m-HfO$_{2}$, Se$_\text{O}$, on the O site with 3 Hf neighbours at a mean 2.08 Å, net spin 0 μB at charge +6 and 1 μB at charge +5, in a metastable form at charge +5 by DFT-r2SCAN (remark: it has rearranged away from the named sites; one charge is never the lowest (negative U); an unsure charge correction; such barriers missed their lab check, and real ones can be far lower) => ΔE$_{b}$ for e⁻ capture (Marcus), initial charge state +6 0.61 eV
the Σ83 (119)[1-10] symmetric tilt grain boundary in diamond-cubic Ge by DFT-r2SCAN (remark: not checked against measurements; a lower structure may exist; may depend on the cell's size) => E$_{GB}$ 0.488 J m⁻², excess volume per unit area 0.18 Å
tetragonal P42/nmc Hf$_{0.5}$Zr$_{0.5}$O$_{2}$ with Al substituting 12.5% of the cation sites and charge-compensating vacancies on 3.12% of the O sites, clamped to the polar phase's (111) plane at +2% biaxial strain, in its own lowest orientation, one quasi-random Hf14Zr14Al4O62 cell by DFT-PBEsol (remark: the same calculation in r2SCAN+rVV10 missed its lab check; the tetragonal cell is distorted, and is tetragonal only on average) => mean static k value at fixed strain 29.3, zero-frequency out-of-plane permittivity, strain-clamped, with the fourfold axis roughly 55° from the film normal 27.3, lowest principal static dielectric constant at constant strain 21.6, intermediate principal value of the clamped static dielectric tensor 31.9, maximum principal static dielectric constant, strain-clamped 34.4
product complex for the gas-phase ligand-exchange reaction GeCl$_{4}$ + AlH$_{3}$ → GeHCl$_{3}$ + AlH$_{2}$Cl, singlet by PBE0-D3(BJ)//ωB97X-D3(BJ) (remark: not checked against measurements) => H$_{rel}$ (298 K, separated reactants as zero) -139.7 kJ mol⁻¹
gaseous InMe(dmp), name: (3-dimethylaminopropyl)(methyl)indium by ωB97X-D3(BJ) => shortest distance from the central indium atom to a ligand carbon atom 2.189 Å, longest In–C distance from the central atom to a ligand 2.204 Å, d(In–N) 2.423 Å, angle subtended at In by two C atoms 117 °, θ$_{min}$(C–In–N) 81 °, widest angle at indium between In–C and In–N bonds 99 °
pristine NiAl (110) facet, F atom (bonded to Si, and to Al of the surface; one of 2 alike) of intact adsorbed SiF4, coverage 1.08 per nm² by PBEsol ΔSCF on r2SCAN+rVV10 geometries (remark: its lab check passed, but had no case like this; partly dissociated, with a bond stretched by over 18%) => F 1s core-level binding energy relative to E$_{F}$ (calibrated against one experimental peak) 685.09 eV
clean (110) surface of molybdenum, surface Mo atom (bonded to H and 10 Mo; level with the adsorbate-free surface's top heavy atom; one of 6 alike) beside reacted AsH3 (split into As (on Mo) and 3 × H (on Mo)), coverage 0.89 per nm² by r2SCAN ΔSCF on r2SCAN+rVV10 geometries (remark: its lab check passed, but had no case like this; other products may be lower) => Mo 3d5/2 core-level binding energy relative to E$_{F}$ (calibrated against one experimental peak) 227.73 eV, Mo 3d5/2 relative binding energy (substrate line set to zero) -0.17 eV, ΔBE_initial(Mo 3d5/2) vs. substrate peak -0.08 eV, final-state (screening) contribution to the Mo 3d5/2 binding energy shift from the substrate line -0.09 eV
α-quartz SiO$_{2}$ (P3$_{2}$21), N$_\text{O}$-C$_\text{Si}$ complex, charge 0, C1 symmetry, local vibrational mode: the highest of 4, in a phonon gap by RPBE at r2SCAN's lattice (remark: its lab check passed, but had no case like this) => harmonic frequency 934 cm⁻¹
beta-Si$_{3}$N$_{4}$ (P6$_{3}$/m), B$_\text{N}$, 2c (on the threefold axis) N site, neutral, B relaxed off the site, 1e20 defects/cm³ by HSE06 (partly with r2SCAN force constants) + T-matrix and Boltzmann transport (remark: the same calculation in r2SCAN missed its lab check; this method makes the pure crystal's conductivity far too high) => ⟨τ$_{ph}$-def⁻¹⟩ at 2 THz (IFC perturbation only) 0.36 ns⁻¹, ⟨τ$_{ph}$-def⁻¹⟩ at 3 THz (IFC perturbation only) 5.1 ns⁻¹, ⟨τ$_{ph}$-def⁻¹⟩ at 4 THz (IFC perturbation only) 5.2 ns⁻¹, ⟨τ$_{ph}$-def⁻¹⟩ at 6 THz (IFC perturbation only) 94 ns⁻¹, ⟨τ$_{ph}$-def⁻¹⟩ at 8 THz (IFC perturbation only) 100 ns⁻¹, ⟨τ$_{ph}$-def⁻¹⟩ at 12 THz (IFC perturbation only) 98 ns⁻¹
YAG (Al$_{5}$Y$_{3}$O$_{12}$) (Ia$\bar{3}$d), In$_\text{Y}$ by DFT-HSE06 (remark: this charge state isn't settled) => nearest-neighbour distance d$_{NN}$ of In (neighbour: O), charge +2 2.19 Å, Δr(In) from the lattice site, q = +2 0.33 Å, nearest-neighbour distance d$_{NN}$ of In (neighbour: O), charge 0 2.24 Å, Δr(In) from the lattice site, q = 0 0.00 Å, nearest-neighbour distance d$_{NN}$ of In (neighbour: O), charge -2 2.55 Å, Δr(In) from the lattice site, q = -2 0.00 Å
bare a-InGaZnO$_{4}$ surface, surface O atom (bonded to Ga, Zn and In, and to Al of the adsorbate; 1.9 Å below the adsorbate-free surface's top heavy atom) beside reacted AlMe3 (split into C2H6Al (on O and Zn) and CH3 (on In)), coverage 0.86 per nm² by r2SCAN ΔSCF on r2SCAN+rVV10 geometries (remark: its lab check passed, but had no case like this; one small patch, and a learned potential made the glass; other products may be lower) => binding energy E$_{b}$ of the oxygen 1s level with respect to the vacuum level of the surface without adsorbates (calibrated to one measured line) 536.74 eV, O 1s relative binding energy (substrate line set to zero) 0.70 eV, ΔBE_initial(O 1s) vs. substrate peak 0.42 eV, final-state (screening) contribution to the O 1s binding energy shift from the substrate line 0.28 eV
freestanding Ga$_{2}$O$_{3}$ membrane with ($\bar{2}$01) faces and 10 cation layers, taken from the β polymorph (C2/m), indexed on a 12.2 × 3.0 × 5.8 Å cell, bare by PBEsol on r2SCAN+rVV10 geometries (remark: not checked against measurements) => E$_{surf}$ (mean of both faces) 0.9 J m⁻², energy relative to the bulk β (C2/m) phase 128.3 meV per cation, absolute value of the vacuum-level discontinuity across the film 0.00 eV
the gas-phase dissociation Si(OMe)3(OEt) → Si(OMe)2(OEt) + OCH3 by ωB97M-V//ωB97X-D3(BJ) (remark: not checked against measurements) => ΔE$_{diss}$(0 K) 5.36 eV
atomic F adsorbed on GaN(0001), with H on three in four of the top Ga atoms, coverage 0.95 per nm² by RPBE-D3//r2SCAN+rVV10 (remark: not checked against measurements; a self-trapped state could be lower; the gap nearly closes, so it's sensitive to the cell and method; the slab has an unscreened polarization field; at best metastable, as a reacted form is lower in r2SCAN+rVV10) => E$_{ad}$ (negative values indicate attraction to the surface) -3.05 eV, adsorption energy E$_{ads}$, with ½ E(F$_{2}$) as the adsorbate reference -2.07 eV
the reaction iPr-amd* + O* → CH3CH(CH2)NC(CH3)NCH(CH3)CH3* + OH* on Co(0001), iPr-amd: N,N'-diisopropylacetamidinate by r2SCAN+rVV10//rev-vdW-DF2 (remark: the same calculation in rev-vdW-DF2 missed its lab check; its magnetic state may differ from rev-vdW-DF2's) => ΔE‡ from the separately adsorbed reactants 1.28 eV
anatase-type TiO$_{2}$ containing 2 interstitial H and 2 Ti-site In for every 8 formula units, lowest arrangement found, stress-free, space group P1, the ideal anatase cell's axes a ≤ b by DFT (LDA) (remark: not checked against measurements; includes local shifts around the defects) => mean Ti polar displacement ⟨u$_{a}$⟩ 0.014 Å, mean Ti polar displacement along the b axis 0.035 Å, c component of the average Ti polar displacement 0.040 Å, ionic polarisation (point-charge model, formal valences) 3.3 μC cm⁻²